Calculated properties

[DFT (r2SCAN)] LuCo5 (P6/mmm): magnetic moment per atom = 1.3 Bohr magnetons per atom
[r2SCAN+rVV10] KVOF3 (Aea2): magnetic moment per atom = 0.0 Bohr magnetons per atom
[r2SCAN+rVV10] BaBe4F10 (I-4): magnetic moment per atom = 0.0 Bohr magnetons per atom
[DFT (r2SCAN)] ZrTi2Co4Sn (I4/mmm): magnetic moment per atom = 0.5 Bohr magnetons per atom
[hybrid DFT (HSE06)] Rb2AgBiI6 (Fm-3m): magnetic moment per atom = 0.0 Bohr magnetons per atom
[r2SCAN+U] CeNiCl6 (R-3) (remark: the magnetic order is undecided): magnetic moment per atom = 0.2 Bohr magnetons per atom
[r2SCAN+U] CoFeHTeO6 (Pc): magnetic moment per atom = 0.2 Bohr magnetons per atom
[DFT-PBE] LiTa2WB6 (P-1): magnetic moment per atom = 0.0 Bohr magnetons per atom
[DFT-PBE] Sr2Ca3Mg4In (R-3m): magnetic moment per atom = 0.0 Bohr magnetons per atom
[rev-vdW-DF2] rhombohedral YOCl: magnetic moment per atom = 0.0 Bohr magnetons per atom
[DFT (r2SCAN)] Sr3N2 (Immm): magnetic moment per atom = 0.0 Bohr magnetons per atom
[DFT (r2SCAN)] D022-Mn3Ga (I4/mmm): magnetic moment per atom = 0.5 Bohr magnetons per atom [lab value: saturation moment per atom 0.1 μB (D0_22)]
[DFT (r2SCAN)] ZnB2S4 (I-4): magnetic moment per atom = 0.0 Bohr magnetons per atom
[HSE06+D3] Cu2ZnSiSe4 (I-42m): magnetic moment per atom = 0.0 Bohr magnetons per atom
[r2SCAN+U] Li3Fe2SnO6 (P-1): magnetic moment per atom = 0.0 Bohr magnetons per atom
[DFT (r2SCAN)] Zr6AlSi (Pm-3): magnetic moment per atom = 0.2 Bohr magnetons per atom
[DFT-PBE] Sc2FeCo3P2 (Amm2): magnetic moment per atom = 0.0 Bohr magnetons per atom
[DFT (r2SCAN)] Ra3Ba2Zr3O11 (P4mm): magnetic moment per atom = 0.0 Bohr magnetons per atom
[DFT (r2SCAN)] Li2SrSiO4 (I-42m): magnetic moment per atom = 0.0 Bohr magnetons per atom
[DFT (r2SCAN)] Sc3Zr2N4 (R-3m): magnetic moment per atom = 0.0 Bohr magnetons per atom
[DFT-PBE] SrRu6AlAs3 (P-6m2): magnetic moment per atom = 0.0 Bohr magnetons per atom
[DFT (r2SCAN)] Mo3Si2O13 (P1): magnetic moment per atom = 0.0 Bohr magnetons per atom
[DFT (r2SCAN)] CuGe2N3 (Imm2): magnetic moment per atom = 0.0 Bohr magnetons per atom
[r2SCAN+rVV10] FeSbO3 (R-3): magnetic moment per atom = 0.0 Bohr magnetons per atom